Calculated properties

Compound, Symmetry, System, Method, Remark, Result, measured
Mg6S2Te3Se, P1, -, optB86b-vdW, -, average electron effective mass 0.20 m_0, -
zinc-blende CdS, F-43m, -2% strain applied along the [001] axis, DFT-r2SCAN, -, "lowest optical phonon frequency at Γ (imaginary shown as negative) 225.0 cm-1; average lattice thermal conductivity at room temperature 14.98 W m⁻¹ K⁻¹; κ_L (⊥ c, 300 K) 15.24 W m⁻¹ K⁻¹; c-axis lattice thermal conductivity at room temperature 14.46 W m⁻¹ K⁻¹; lattice thermal conductivity (κ_xx + κ_yy + κ_zz)/3 at room temperature with one isotope per element 15.79 W m⁻¹ K⁻¹", "unstrained CdS (P63mc): thermal conductivity 0.2 W/(cm K) (300 K); unstrained CdS (greenockite, P63mc): thermal conductivity 14 W/(m K) (in the basal plane); unstrained CdS (phase not stated): thermal conductivity 0.2 W/(cm K), or 20 W/(m K) (along c, 300 K, lattice part)"
AgZnZr, P4/nmm, -, DFT-r2SCAN, -, cell volume per atom 18 Å³/atom, -
Al3In4As2Sb5, R3m, +2% strain applied along the [0001] axis, DFT-PBEsol, without LO-TO splitting, highest-frequency Γ mode without LO–TO splitting 335 cm-1, -
In3AuSc4, P4/mmm, -, DFT-PBEsol, -, resistivity ρ at 300 K 41 uOhm cm, -
Sr3SeTe2, Immm, -, TPSS, doubtful: it includes the strain energy of another functional's geometry, formation energy from the elements -1.9 eV/atom, -
ZnSr3O4, Cmmm, -, rigid-ion Morse (force field), doubtful: it relaxed to a cell whose proportions differ from the given one's by over 8%, bulk modulus B_0 73 GPa, -
Ca3Si5, P-62m, -, DFT-PBEsol, -, lowest optical phonon frequency at Γ (imaginary shown as negative) 136.3 cm-1; ρ_ph(300 K) in the ab plane 67.05 uOhm cm; c-axis ρ_e-ph at room temperature 53.50 uOhm cm; dimensionless electron–phonon coupling λ_el-ph 0.491; electron mean free path at room temperature 4.975 nm, -
TaPtSe3Te, Cm, "-3.6% biaxial strain in the (100) plane, other dimensions held", DFT (LDA), "doubtful: the average over energy may be far from the value at the Fermi level itself, and can even change the other way", electronic DOS in a window of about ±0.2 eV centered on the Fermi energy 0.556 states/eV per atom, -
CaAcGaO4, I4mm, on the lattice of SrAcGaO4, r²SCAN+D3(BJ), -, ε(0) 43, -
SiGeTe2I2, P-1, -, DFT (LDA), doubtful: it includes the strain energy of another functional's geometry, mixing enthalpy with respect to C2/m SiTeI and C2/m GeTeI 1.365 meV/atom, -
Y2BaSe3, P-3m1, -, DFT-PBEsol, -, single-crystal elastic constant C33 101.0 GPa; single-crystal elastic constant C44 56.57 GPa; Poisson's ratio ν_H in the Hill approximation 0.283; longitudinal sound velocity v_l (polycrystalline) 4.409 km/s; transverse elastic wave velocity in the polycrystal 2.428 km/s; Θ_D (elastic) 271.4 K, -